Within G0W0 from r²SCAN + r²SCAN relaxation energies, As(Sc) in cubic Sc2O3 (Wyckoff 8a site, 6-fold coordinated by O, mean neighbour distance 2.12 Å) (remark: the host's gap may be too narrow; not converged with the cell's size; not checked against measurements) is found to have a (2+/0) charge transition level above the VBM of 3.27 eV.

an adatom of Ti on free-standing monolayer 2H-WSe2 was studied in HSE06 hybrid DFT (remark: the same atoms are lower as another defect; such values missed their lab check), where its (+/0) charge transition level above the VBM equals 1.37 eV, its donor ionization energy (+/0) equals 0.71 eV, its defect level ε(+1/0) with respect to the vacuum level equals -4.11 eV, its acceptor ionization energy (0/-) equals 2.36 eV, its (0/-) charge transition level below the CBM equals -0.28 eV and its defect level ε(0/-1) with respect to the vacuum level equals -3.12 eV.